First-principles data

- Sr2GeN2 [Cmce, #64]: DFT (r2SCAN) absorption of a small sphere in water (400 to 700 nm) 4.8 μm²/μm³, absorption of a small sphere in water (700 to 1350 nm) 8.3 μm²/μm³
- Sr2Zn2AsP2 [C2/m]: DFT (r2SCAN) bulk over shear modulus 1.45, longitudinal sound speed 4.95 km/s, transverse sound speed 2.97 km/s, mean sound speed 3.28 km/s, Debye temperature 345 K, minimum lattice thermal conductivity 0.76 W/(m K)
- MgCoSi2O6 [C2/c, #15]: r2SCAN+U computed band gap 3.64 eV
- Mg8Rh2Ag [C2/m, #12]: DFT (r2SCAN) reflectance (450 nm) 61 %, reflectance (550 nm) 61 %, reflectance (633 nm) 59 %, reflectance (650 nm) 60 %
- Pd4Al3 [R-3, #148]: DFT (r2SCAN) (remark: elastically unstable) density 8.40 g/cm³
- Sc2Mg [P-3m1, #164]: DFT (r2SCAN) formation energy 0.01 eV per atom
- YScAl [Cmcm, #63]: DFT (r2SCAN) nearest neighbours (Sc–Al) 2.89 Å, nearest neighbours (Y–Al) 3.13 Å
- CsPdH2 [Cmcm, #63]: DFT (r2SCAN) nearest neighbours (Pd–H) 1.74 Å, nearest neighbours (Cs–H) 3.16 Å
- RbHgPuTe3 [P21/m]: r2SCAN+rVV10 electrons per atom (filled shells, Rb 4p) 6.0, band centre from the valence band top (filled shells, Rb 4p) -11.63 eV, electrons per atom (filled shells, Hg 5d) 9.9, band centre from the valence band top (filled shells, Hg 5d) -7.55 eV, electrons per atom (filled shells, Pu 6d) 2.2, electrons per atom (filled shells, Pu 5f) 5.4
- Sr4SnN4 [P-1, #2]: DFT (r2SCAN) energy above hull 30 meV/atom, cohesive energy 3.98 eV/atom, density 5.01 g/cm³, formation energy with spin-orbit coupling -0.692 eV/atom
- HfCuGaAl [Pmmm, #47]: DFT (r2SCAN) formation energy -0.40 eV per atom
- FeCo2PtN [P4/mmm, #123]: DFT (r2SCAN) formation energy -0.14 eV per atom
- Hg2PuCl8 [P-1]: r2SCAN+rVV10 shifted to the HSE06 gap refractive index at 589 nm (at 40° from b) 1.97, refractive index at 589 nm (at 51° from c) 2.10, refractive index at 589 nm (at 16° from a) 2.18
- Hf2ZrN [Cmmm, #65]: DFT (r2SCAN) shear modulus 80.9 GPa, Young's modulus 204 GPa, Poisson ratio 0.26, density 10.9 g/cm³, hydrostatic bulk modulus 143 GPa, universal anisotropy index 1.0
- SrPt5Al2 [Immm, #71]: DFT (r2SCAN) volume 17.6 Å³ per atom
- YSi4B18C [C2/m, #12]: DFT (r2SCAN) hole mass (along [101]) 0.62 m_e, hole mass (along b) 1.0 m_e, hole mass (at 23° from c) 1.3 m_e
- Cs2TiI4 [Fmmm]: r2SCAN+U+rVV10 energy above hull 34 meV/atom, density 4.30 g/cm³, formation energy with spin-orbit coupling -1.435 eV/atom
- Ba3CaSe4 [Cmmm, #65]: r2SCAN with spin–orbit coupling r2SCAN gap with the coupling 2.14 eV
- MnSn2Se3 [Pnma, #62]: r2SCAN+rVV10 formation energy -0.53 eV per atom
- HfPdCuZn [F-43m, #216]: DFT (r2SCAN) permittivity at 633 nm (ε1) -6.0, permittivity at 633 nm (ε2) 8.1
- Rb3Cu2Br7 [Ccce, #68]: r2SCAN+U+rVV10 formation energy -1.23 eV per atom
- SrCo2F6 [P-31m, #162]: r2SCAN+U mean spins with what they induce (Co) 3 μB
- LuCuS2 [P3m1]: r2SCAN shifted to the HSE06 gap computed onset above band gap 0.74 eV, onset of direct absorption at 10 per μm 3.28 eV, direct absorption at 589 nm 0.00 per μm, efficiency of an ideal solar cell 0.5 μm thick by direct absorption 2.2 %
- BaPd2GaSb [P4/nmm]: DFT (r2SCAN) permittivity at 633 nm (ε1) -6.8, permittivity at 633 nm (ε2) 9.2
- Ti2MoZn [P4/mmm]: DFT (r2SCAN) interband ε2 (0.5 eV) 76, interband ε2 (0.75 eV) 39, interband ε2 (1 eV) 32, interband ε2 (1.25 eV) 28, interband ε2 (1.5 eV) 26, interband ε2 (2 eV) 31
- CdSnSbP [Cc, #9]: r2SCAN+rVV10 energy above hull 20 meV/atom, cohesive energy 2.87 eV/atom, density 5.42 g/cm³, formation energy with spin-orbit coupling -0.087 eV/atom
- Cu2PdF8 [C2/m, #12]: hybrid DFT (HSE06) sizes of the largest moments within atomic spheres (Cu) 0.80 μB, sizes of the largest moments within atomic spheres (F) 0.12 μB
- Ca3FeN3 [Cmcm, #63]: r2SCAN shifted to the HSE06 gap computed onset above band gap 0.30 eV, onset of direct absorption at 10 per μm 2.03 eV, direct absorption at 589 nm 4.9 per μm, efficiency of an ideal solar cell 0.5 μm thick by direct absorption 19.6 %
- C28H24HgN2O2S2 [P-1, #2]: hybrid DFT (HSE06) computed least direct gap 4.01 eV, computed band gap with spin-orbit coupling 4.01 eV, computed least direct gap with spin-orbit coupling 4.02 eV
- Co2B [Fddd]: DFT (r2SCAN) net magnetic moment 0.92 μB per atom [lab value: Co2B (Al2Cu type, I4/mcm): saturation moment per atom 0.507 μB (bulk magnetic measurements)]
- Ba2UBe2As4 [C2/m, #12]: DFT (r2SCAN) formation energy -0.99 eV per atom
- C6H4N2S3 [Cc]: r2SCAN+rVV10 shifted to the HSE06 gap onset of direct absorption at 1 per μm 3.96 eV, computed onset above band gap 0.05 eV, onset of direct absorption at 10 per μm 4.57 eV, direct absorption at 589 nm 0.00 per μm, efficiency of an ideal solar cell 0.5 μm thick by direct absorption 0.0 %